Computed values

## gas-phase ligand exchange Mo((CH3)3CN)2Cl2 + SiH3N(CH3)2 → Mo((CH3)3CN)2(N(CH3)2)Cl + SiH3Cl
r2SCAN-D4//ωB97X-D3(BJ) results
remark: not checked against measurements
ΔH‡ (298 K, singlet path, vs. separated reactants): 12.5 kJ/mol

## silicon-rich hydrogenated amorphous silicon nitride (SiN:H) with 13% H (modelled as Si52N56H16), reaction Si-H + HCl → Si-Cl + H2 of one molecule with one Si-H bond, at one 1.48 Å bond picked for a low transition state, with the attacked Si bonded to 1 H and 3 N, and the leaving H to 1 Si
transition-state theory on r2SCAN+rVV10 results
remark: not checked against measurements; the glass is a bond-switching model; no tunnelling or back reaction
decadic logarithm of the kinetic prefactor in s⁻¹ with the zero-point vibrational term at 900 °C: 12.9

## slab of Ge(111) whose top-layer atoms are each capped with one H, etch step (*Ge)GeH2(OH) + HCl(g) → *GeH + GeH2Cl(OH)(g) (HCl breaking the last Ge-Ge back bond), 1.25 nm² slab model
r2SCAN+rVV10 results
change in the slab's outward dipole per simulation cell on going from the unreacted surface to the saddle point: -0.10 e Å
Hirshfeld atomic charge q(Cl) of the reacting atom at the TS: -0.26 e
Hirshfeld atomic charge q(H) of the reacting atom at the TS: -0.03 e
outward surface dipole change per cell from before to after the step, with any gas-phase product removed: 0.14 e Å

## o-Hf<sub>0.5</sub>Zr<sub>0.5</sub>O<sub>2</sub> (Pca2₁, polar) with 3.12% of O sites vacant and uncompensated, Hf<sub>16</sub>Zr<sub>16</sub>O<sub>62</sub> SQS (one configuration), (111) film strained biaxially by 0%, collective polarization reversal, anions crossing the cation planes, Pbcm-mediated
DFT (LDA) results
remark: the same calculation in r2SCAN+rVV10 missed its lab check; real films switch at far lower fields
intrinsic coercive field from the maximum slope of the switching path, forward: 15.1 MV/cm
intrinsic coercive field from the maximum slope of the switching path, backward: 15.3 MV/cm

## Al(CH<sub>3</sub>CH(CH<sub>2</sub>)CH<sub>3</sub>)2(EtCp)(a) → Al(CH<sub>3</sub>CH(CH<sub>2</sub>)CH<sub>3</sub>)(EtCp)(a) + CH<sub>3</sub>CH(CH<sub>2</sub>)CH<sub>3</sub>(a) on aluminum/Ir-terminated IrAl(110)
optB88-vdW//rev-vdW-DF2 results
remark: the same calculation in rev-vdW-DF2 missed its lab check; an adsorbate's ring lies on the surface, and has nearly left its metal; only an estimate, as no saddle converged
E<sub>a</sub> from the adsorbed reactant: 0.56 eV

## fluorinated (-111) surface of monoclinic HfO<sub>2</sub> with 18.3 F atoms per nm², reaction Hf(py)* + pyridine(g) → Hf(py)2* (py = pyridine) at a top Hf atom (originally bonded to 6 F; already out on the surface, 6.3 Å from its lattice site), 1.31 nm² cell of a rebuilt version of the surface
r2SCAN+rVV10 results
remark: not checked against measurements; crowded by its periodic images; the surface has many rebuilt forms, and lower ones may exist; the surface is metastable, as it has a lower form
energy of reaction for ligand uptake: -1.80 eV

## interstitial-type H defect near the interface of a monoclinic ZrO<sub>2</sub>(001) layer on non-crystalline SiO<sub>2</sub>, on the a-SiO<sub>2</sub> side, 0.4 Å from interface 1, bonds: 1 O at charge +1, 2 Zr at charge -1
hybrid DFT (HSE06) results
remark: one site in one model; the H stays a proton, with its electrons on the stack's own atoms; its depth differs with its charge; this method missed its lab check
effective U for charge state 0: -1.53 eV

## free-standing (110) slab of tetragonal (P42/nmc) HfO<sub>2</sub> with 8 cation layers, both surfaces with 2 × (2 F in place of one O) per 26 Å² cell each, indexed to a 3.6 Å × 3.6 Å × 5.2 Å cell
r2SCAN on r2SCAN+rVV10 geometries results
remark: not checked against measurements; the bare film is only metastable; it may have no barrier to the lower form; only metastable
reaction energy ΔE<sub>r</sub> of the pristine film with HF, releasing H<sub>2</sub>O, per O replaced by 2 F (negative if favourable): -2.841 eV

## dissociation equilibrium [Hf(C<sub>2</sub>O<sub>4</sub>)(H<sub>2</sub>O)<sub>6</sub>]²⁺ ⇄ H⁺ + [Hf(C<sub>2</sub>O<sub>4</sub>)(OH)(H<sub>2</sub>O)<sub>4</sub>]⁺ + H<sub>2</sub>O in aqueous medium, ligand, in any protonation state: oxalate
PBE0-D3(BJ)/SMD//B3LYP-D4 with 12 explicit outer waters results
remark: the same calculation in ωB97M-V/SMD missed its lab check; the method's mean absolute error on like measurements is 2.2 log units
negative base-10 logarithm of the acid dissociation constant at 25 °C: -3.0

## AlN, (Ca<sub>Al</sub> + Zn<sub>Al</sub>) complex, charge 0, spin 1, about C1 symmetry, nucleus: Zn with 4 N at 1.98 to 2.04 Å, part of the defect, 3.96 Å from the atom with the most spin
hybrid DFT (HSE06) results
⁶⁷Zn electric quadrupole coupling e²qQ/h: 22.1 MHz
EFG asymmetry parameter η: 0.28
∫(ρ↑ − ρ↓) dV over the atom's Voronoi cell: 0.022 electrons
spin-up minus spin-down s occupation in the atom's PAW sphere: -0.007 electrons
PAW-sphere p spin population of the atom: 0.003 electrons
d-orbital spin population in the atom's PAW sphere: 0.029 electrons

## MgO, (F<sub>O</sub> + Va<sub>Mg</sub>) complex, charge +1, spin 1, about Cs symmetry, nucleus: O with 5 Mg at 2.13 to 2.24 Å, 2.96 Å from the atom with the most spin
PBEsol on HSE06 geometries results
remark: HSE06, which gave the structure, may spread the hole too far
¹⁷O hyperfine coupling (A<sub>xx</sub> + A<sub>yy</sub> + A<sub>zz</sub>)/3: -11.0 MHz
¹⁷O dipolar hyperfine coupling T (A∥ = a<sub>iso</sub> + 2T): -31.1 MHz
nuclear quadrupole coupling constant of ¹⁷O: -7.16 MHz
∫(ρ↑ − ρ↓) dV over the atom's Voronoi cell: 0.461 electrons

## Si(100)-(2×1), with one H on each dimer atom, then modified (added HCl: 2.5 per nm²), recoil ejection of Cl from the surface, kick along the outward normal to the Cl atom, which has 1 Cl-Si bond to the surface and is outermost, 1.18 nm² cell at 0 K, one trajectory after a recoil of 4.792 eV, the departing fragment being the kicked atoms with any ligands that hung on them, less any that have broken away
r2SCAN molecular dynamics results
elevation gain of the departing fragment at 10.2 fs: 0.51 Å
elevation gain of the departing fragment at 22.09 fs: 1.04 Å
elevation gain of the departing fragment at 35.26 fs: 1.51 Å
elevation gain of the departing fragment at 57.26 fs: 2.03 Å
elevation gain of the departing fragment at 118.86 fs: 2.52 Å
elevation gain of the departing fragment at 190.52 fs: 3.02 Å

## monoclinic ZrO<sub>2</sub> [P2<sub>1</sub>/c], (Ge<sub>Zr</sub> + Ge<sub>Zr</sub>) complex, charge -1, spin 1/2, about C1 symmetry, nucleus: O with 3 Zr at 2.13 to 2.18 Å, 2.54 Å from the atom with the most spin
r2SCAN on HSE06 geometries results
remark: this charge is never the stable one; in a test radical the isotropic part was over 25% off the all-electron value
¹⁷O hyperfine coupling (A<sub>xx</sub> + A<sub>yy</sub> + A<sub>zz</sub>)/3: -76.5 MHz
¹⁷O dipolar hyperfine coupling T (A∥ = a<sub>iso</sub> + 2T): -13.4 MHz

## low-cristobalite SiO<sub>2</sub> (101) facet terminated by single silanols at 4.9/nm², N atom (in C2H7GaN; bonded to 2 H and Ga; accepting an H bond from O) of the adsorbed product of the step O-GaEt2* + NH3 → O-GaEt(NH2)* + C2H6 (earlier: GaEt3 binds at O-H and loses Et as C2H6), areal coverage of 0.61 per square nanometer
PBEsol ΔSCF on r2SCAN+rVV10 geometries results
remark: not checked against measurements; the product may have lower forms
shift in N 1s core ionisation energy relative to nitrogen attached to 3 H in NH<sub>3</sub> gas: -1.10 eV

## amorphous In-Zn oxide (In:Zn = 1:5), O atom (bonded to 2 In and 1 Zn; 3.42 Å from the defect) at an O vacancy holding one H (charge -1; as H on metal; the missing O was bonded to 1 In and 3 Zn; nearest metals Zn at 1.9 Å, Zn at 2.0 Å, Zn at 2.1 Å, In at 2.6 Å and Zn at 3.1 Å)
DFT (r2SCAN) results
remark: not checked against measurements; a learned potential made the glass; metals trap two of the electrons, and in HSE06 such forms are almost never as stable as charge +1; without the cell's charged background, about 0.2 eV higher per unit of positive charge; with the core hole its sign may differ
initial-state ΔBE(O 1s) vs. the O mean in the defect-free film: -0.33 eV
ΔE<sub>B</sub>(O 1s, initial state) with respect to the same site in the defect-free cell: -0.05 eV

## rearranged form of fluorinated wurtzite ZnO(10-10), with F, recoil ejection of F from the surface, recoil of the topmost F atom (2 F-Zn bonds to the surface) at 25° to the outward normal, random open azimuth, 1.34 nm² supercell at 0 K
PBEsol on r2SCAN geometries results
remark: not checked against measurements
energy to remove a neutral F atom to infinity without relaxation: 5.54 eV

## elementary step RuCl₂(CO)₃* → RuCl₂(CO)₂* + CO* on Ru(0001) at an Zn precoverage of 15.7 nm⁻², A = 1.02 nm²
rev-vdW-DF2 results
remark: this method missed its lab check on clean surfaces' barriers
energy of the activated complex relative to the reactant in the gas phase: -1.05 eV
ΔE<sub>TS</sub> relative to the clean surface (gas-phase reference for both): 3.59 eV

## reaction W((CH3)3CN)2(N(CH3)2)2(g) → W(s) + 2 CH3C(CH2)CH3(g) + 2 C2H2(g) + 5 H2(g) + 2 N2(g)
ωB97M-V with measured sublimation enthalpies results
remark: this method missed its lab check
reaction enthalpy ΔH at T = 298 K: 6.29 eV

## β-Si<sub>3</sub>N<sub>4</sub>, (C<sub>Si</sub> + Ge<sub>Si</sub>) complex, spin magnetic moments of 0 and 1 μB in charge states 0 and -1, respectively, metastable in charge state 0
HISS results
remark: from an extrapolated curve; such values missed their lab check
Franck–Condon energy E<sub>FC</sub> in final charge state -1, from the ground-state geometry of initial charge state 0: 2.63 eV
S (q = -1, from the q = 0 geometry): 59

## amorphous TiO2, reaction Ti-O + CH3OH → Ti-OCH3 + H-O of one molecule with one Ti-O bond, at one 1.95 Å bond picked as typical, with the attacked Ti bonded to 6 O, and the leaving O to 3 Ti at angles of 107° and 135° to the bond
rev-vdW-DF2 on r2SCAN+rVV10 geometries results
remark: barely checked against measurements; a learned potential made the glass; other bonds change too; probably about 0.2 eV too low, to judge by coupled cluster on molecules; the search is unsure in glasses with a metal; the attacked bond doesn't fully break; a higher saddle may lie on the way
transition state energy E<sub>TS</sub> (referenced to the free gas and pristine glass): 3.87 eV

## CH<sub>3</sub>C(O)<sub>2</sub>CHC(C)O(ads) → CH<sub>3</sub>C(O)<sub>2</sub>CHCO(ads) + C(ads) on Rh(100)
harmonic transition-state theory on RPBE//rev-vdW-DF2 results
log10(k<sub>f</sub>/s⁻¹) at 200 °C: 4.9
log10(k<sub>f</sub>/s⁻¹) at 300 °C: 6.5
log10(k<sub>f</sub>/s⁻¹) at 400 °C: 7.5
log₁₀(k_−1/s⁻¹), reverse step, per site with θ = 1 for each reacting adsorbate, T = 300 °C: -0.7

## 4H-SiC(0001) with each top Si singly capped by H, 9.2 H per nm² of which are replaced by I, removal of one surface atom as SiI3(g), A = 0.98 nm² per surface cell
r2SCAN+rVV10 results
remark: not checked against measurements; a rebuilt layer, which a real surface needn't reach; an upper bound; on the hexagonally stacked one of this polytype's two terraces
ΔE<sub>removal</sub> at the most favorable site found, with any ligands drawn from the surface: 0.75 eV

## zinc-blende GaSb [F-43m], Sb on Ga's site, net spin 1 μB at charge +1 and 0 μB at charge 0
HISS results
remark: such values missed their lab check
vertical emission energy for recombination of a conduction band electron with the defect in charge state +1: 0.18 eV
vertical optical transition energy for electron ionization at q = 0: 0.31 eV
vertical emission energy for radiative hole capture at charge state 0: 0.77 eV
vertical photoionisation energy for hole release from charge state +1: 0.90 eV

## B(CH<sub>2</sub>)(CH<sub>3</sub>)<sub>2</sub> + CH<sub>4</sub> abstraction channel of the gas-phase B(CH<sub>3</sub>)<sub>3</sub> + CH<sub>3</sub> reaction
ωB97X-D3(BJ) results
doublet TS entropy relative to isolated reactants (T = 298 K, p = 1 bar): -127.9 J/(mol K)
vibrational zero-point component of Δ‡H on the doublet PES referenced to the separated reactants: -0.4 kJ/mol